DFT results

HSE06 ΔSCF on r2SCAN+rVV10 geometries run on hydroxylated m-HfO2(001) slab with 7.6 bridge-bonded OH per nm² of surface, N atom (in C7H12HfNO; bonded to 2 C and Hf, and to Hf of the surface) of the adsorbed product of the step O-Hf(C5H5)(NMe2)2* + H2O → O-Hf(C5H5)(NMe2)(OH)* + HNMe2 (earlier: HfCp(NMe2)3 binds at O-H and loses NMe2 as HNMe2), at a coverage of 0.95/nm² (remark: its lab check passed, but had no case like this; the product may have lower forms) finished: N 1s core-level binding energy (CLBE, from the surface's pre-adsorption vacuum level, aligned to one measured peak) = 402.96 eV
PBEsol on r2SCAN+rVV10 geometries run on BaTiO3 (perovskite, 8 f.u. cell, 4 Bi in place of Ba, 4 Sc in place of Ti), single quasirandom supercell relaxed to zero stress, Cc, pseudocubic axes ordered a ≤ b ≤ c (remark: this method missed its lab check) finished: optical relative permittivity parallel to a = 5.76, high-frequency relative permittivity ε_∞ in the b direction = 5.76, optical-frequency dielectric constant for E ∥ c = 5.36
RPBE run on a regular Ge-Ge bond near the interface of GeO2 on Ge(001), 1.1 Å into the Ge from interface 1, total charge 0, reaction: Ge-Ge + HCl → Ge-Cl + H-Ge (remark: one path at one site in one model; may include a change elsewhere in the stack; an end point may not be fully relaxed; the path dips below its end; not checked against measurements) finished: relative energy of the final state (zero: separated neutral site and HCl gas molecule) = 2.50 eV
rev-vdW-DF2 run on boron atom adsorbed on the (10-10) surface of ruthenium, 1.4 B atoms per nm², energetically preferred site (remark: this method missed its lab check on pure metals) finished: boron adsorption energy ΔE_ads referenced to BH3(g) − 3/2 H2(g) (negative values are exothermic) = -1.35 eV
r2SCAN run on O at an interstitial site near the interface between (0001)-oriented 4H-SiC and its Al2O3 overlayer, 4.6 Å into the amorphous Al2O3 from interface 2, the C face, (000-1), of 4H-SiC against Al2O3, bonded to 3 Al at charge -2, Fermi level at the VBM of 4H-SiC, against O2 molecules (remark: one site in one model; not checked against measurements) finished: formation energy of the defect with charge q = -2 = -0.89 eV
harmonic transition-state theory on rev-vdW-DF2 run on elementary step SiI2* → SiI* + I* at the Co/Si-terminated (110) surface of CoSi2 (remark: this method missed its lab check on barriers; an adsorbate has partly split) finished: log10 k_fwd (s⁻¹) at 200 °C = 9.5, log10 k_fwd (s⁻¹) at 300 °C = 10.0, log10 k_fwd (s⁻¹) at 400 °C = 10.4
rev-vdW-DF2 on r2SCAN+rVV10 geometries run on isolated Mo atom on a suspended pristine 1T-SnS2 monolayer (remark: not checked against measurements; assumes that the spin changes freely; a lower state that displaces an atom of the sheet isn't counted) finished: E_b for penetration through the sheet, from the most stable site = 1.92 eV
RPBE//r2SCAN+rVV10 run on unpassivated InP(110) surface, reaction SiH3(NiPr2) → SiH3* + NiPr2* (dissociative adsorption), 1.47 nm² supercell (remark: r2SCAN+rVV10 missed its lab check on barriers; a lower path may exist) finished: energy barrier measured from the adsorbed state = 1.15 eV, transition state energy with respect to the isolated reactants = 1.87 eV, reverse barrier = 0.85 eV, overall energy barrier (largest rise from any state to a later one) = 1.87 eV
ωB97M-V/SMD//B3LYP-D4 run on scission of the germanium–oxygen bond in Ge(OH)3-OSiH3 (a molecular model for the oxide of SiGe) by HF in water, with 4 extra explicit water molecules and 1 M etchant, via an associative route (remark: this method missed its lab check) finished: largest free energy barrier at 25 °C measured from the reactants or any preceding minimum = 38.9 kJ/mol, lg(k/s⁻¹) per bond from Eyring theory at 25 °C and c(etchant) = 1 mol/L = 6.0, Eyring log(k_2/M⁻¹ s⁻¹) per bond at 25 °C and infinite dilution = 6.0
PBEsol run on low-cristobalite SiO2(101) (NH2 coverage: 4.9 nm⁻²), band of the antisymmetric N-H stretch of weakly hydrogen-bonded NH2 bonded to Hf and Si (one mode per cell) at the reacting site after the step N-H* + HfCl4 → N-HfCl3* + HCl, 1.6 nm² surface cell (remark: not checked against measurements; one of several forms of this termination; the product may have lower forms; rough, from few k-points) finished: IR intensity per cell summed over both in-plane directions = 42 km/mol
DD-r2SCAN run on cubic Y2O3, silicon incorporated on the yttrium sublattice neighboring a native oxygen interstitial, lowest-energy structure taken separately for each charge (remark: the pair may not be bound; not checked against measurements) finished: transition level (−1/−3) above E_v = 6.10 eV, shift per unit pressure of the (-1/-3) defect level measured from the valence band edge, E_T − E_V = 20 meV/GPa, rate of change with pressure of E_C − E_T for the (-1/-3) level = 9 meV/GPa
r2SCAN on HSE06 geometries run on 4H-SiC (P6_3mc), boron incorporated on the silicon sublattice neighboring germanium incorporated on the silicon sublattice, 4H host, 0 charge state, spin-1/2 center on two hexagonal Si sites, symmetry close to C1 finished: N↑ − N↓ summed over all B atoms = 0.01 electrons, N↑ − N↓ summed over all C atoms = 0.94 electrons, N↑ − N↓ summed over all Ge atoms = 0.00 electrons, N↑ − N↓ summed over all Si atoms = 0.05 electrons
PBEsol run on TiSi2 (titanium silicide) (Fddd), Cr randomly substituted for Ti, 11.9 per 100 lattice sites, i.e. 36% of the Ti sublattice, ferromagnetic initialization finished: approximate Ti share of the projected DOS at the Fermi level = 41 %, approximate Si share of the projected DOS at the Fermi level = 10 %, approximate Cr share of the projected DOS at the Fermi level = 49 %
RPBE on r2SCAN geometries run on excess Sn atom in non-crystalline Ti35Al15N50, largest interstitial voids as initial sites, relaxed, arithmetic mean over sites (remark: not checked against measurements; a learned potential made the glass) finished: E_sol (ref. bulk Sn) = 1.88 eV
optB88-vdW on rev-vdW-DF2 geometries run on unmodified platinum (111), ordered monolayer of the phosphonic acid C6H6F9O3P (R-PO(OH)2 → RPO3H* + ½ H2, R = 1H,1H,2H,2H-perfluorohexyl), surface density 3 molecules per nm², 1 in each cell (remark: this kind of calculation missed its lab check; such changes were mostly too negative; noisy by about 0.05 eV) finished: overlayer-induced change in work function ΔW = -0.11 eV
rev-vdW-DF2 run on bilayer of GaSe-type GaInTe2 (Te-Ga-In-Te from the bottom) on GaSe-type GaInTe2 (Te-In-Ga-Te from the bottom) midway between AbbA BccB and AbbA CaaC stacking, stacking written from the bottom layer up, anion sites capitalized (remark: not checked against measurements; sensitive to the choice of valence shells) finished: relative energy with respect to AbbA BccB stacking = 23.67 meV per unit cell, spacing of the atomic planes bounding the van der Waals gap = 3.491 Å
HSE06 run on N on O's site near the interface of amorphous SiO2 on amorphous InGaZnO4 (model 2), d_int = 3.5 Å (in a-InGaZnO4, from interface #1) (remark: one site in one model; a metastable level; the glass itself may hold the carrier; this method missed its lab check) finished: 0/-1 CTL referenced to the VBM of amorphous InGaZnO4 = 0.97 eV
LAK on r2SCAN geometries run on low-density a-InGaZnO4 (ρ = 4.75 g/cm³), In atom (neighbours O at 2.09, 2.19, 2.21, 2.32, 2.34 and 2.37 Å; nearest metal Ga at 3.02 Å; 4.75 Å from the defect) at an O vacancy holding one H (charge 0; as H on metal; the missing O was bonded to 2 In, 1 Ga and 1 Zn; nearest metals In at 1.9 Å, In at 2.5 Å, Zn at 2.6 Å, Ga at 2.9 Å and Zn at 3.4 Å) (remark: a learned potential made the glass; it may ionize in a larger cell; this form is never the stable one in HSE06) finished: s contribution to the local spin moment in the PAW sphere = 0.006 electrons, p spin population ρ_p inside the atom's PAW sphere = 0.000 electrons, d contribution to the atomic spin moment inside the PAW sphere = -0.001 electrons
LAK with a full core hole on r2SCAN geometries run on amorphous In-Zn-O with In:Zn = 1:5, O atom (neighbours Zn at 2.02 Å (which has 4 O), Zn at 2.03 Å (4 O), Zn at 2.11 Å (4 O), In at 2.23 Å (5 O)), quenched sample no. 3, free of defects, convolved with a 1 eV broadening function, energies calibrated on the observed peak of ZnO (remark: such values missed their lab check; a learned potential made the glass) finished: oxygen K-edge XAS onset (0.25 Mb cross-section threshold) = 531.50 eV, intensity-weighted mean energy of the O K-edge absorption (528–548 eV) = 538.24 eV, O K-edge XANES peak energy (peak 1 of 3) = 534.1 eV, hν at the 2nd of 3 O K-edge absorption maxima = 538.2 eV, energy of the 3rd of 3 peaks in the O K-edge XAS spectrum = 545.8 eV
r2SCAN run on near-interfacial F_i defect in an a-HfO2/a-InGaZnO4 stack, 5.0 Å into the amorphous InGaZnO4 from interface 2, bonded to 1 In + 1 Zn at charge -1, Fermi level at the VBM of amorphous InGaZnO4, against F2 molecules (remark: one site in one model; not checked against measurements) finished: formation energy of the defect with charge q = -1 = -0.99 eV
r2SCAN run on near-interface Si dangling bond (Ge, O and Si back bonds) with extra Cl in HfO2/SiO2/Si0.5Ge0.5(001) (Si0.5Ge0.5 strained to Si), in Si0.5Ge0.5, 0.4 Å from interface 4 (lower (001) face of Si0.5Ge0.5, against SiO2) (remark: one site in one model; the site was built around H, so may be tight; a lower structure may be missing; not checked against measurements) finished: E_bind of Cl (isolated-atom reference, positive = stable against loss of the atom), same charge 0 with and without the atom = 4.49 eV, Cl BE w.r.t. isolated atom (Fermi level at Si0.5Ge0.5 VB maximum, positive = bound) = 4.49 eV, chlorine binding energy referenced to the isolated atom (Fermi energy at the center of the Si0.5Ge0.5 bandgap, positive if favorable) = 4.49 eV, E_b vs. free Cl atom (E_F = E_c of Si0.5Ge0.5, > 0 if bound) = 4.37 eV
r2SCAN run on amorphous 1:1:2 indium-gallium-zinc oxide, O atom (bonded to 2 Ga and 1 Zn; 3.01 Å from the defect) at an O vacancy holding one H (charge +1; as H on metal; the missing O was bonded to 1 In and 2 Zn; nearest metals Zn at 1.9 Å, Zn at 1.9 Å, In at 2.8 Å, Ga at 3.2 Å and Ga at 3.4 Å) (remark: such values missed their lab check; a learned potential made the glass) finished: C_Q(¹⁷O) = 5.45 MHz, quadrupolar asymmetry = 0.06
r2SCAN+rVV10 run on monolayer PtS2 on a polar monolayer of α-In2Se3-type Ga2Te3, 2×2 on √3×√3 cells, rotated by 30°, the polar layer strained to fit, the polar layer's dipole away from PtS2, which lies on its sixfold side (remark: not checked against measurements) finished: theoretical band gap = 0.34 eV
DD-PBE0 + transition-state theory with r2SCAN prefactors run on O vacancy in amorphous Ga–Zn–O with a cation ratio Ga:Zn of 1:1, independent structural model 4 with 162 atoms (remark: a learned potential made the glass; not checked against measurements; corrected for the glass's own relaxation) finished: log10 D (cm²/s) at 100 °C, E_F at the CBM, with trapping in charge state 0 = -42.8, log10 D (cm²/s) at 200 °C, E_F at the CBM, with trapping in charge state 0 = -33.6, log10 D (cm²/s) at 300 °C, E_F at the CBM, with trapping in charge state 0 = -27.6, log10 D (cm²/s) at 400 °C, E_F at the CBM, with trapping in charge state 0 = -23.3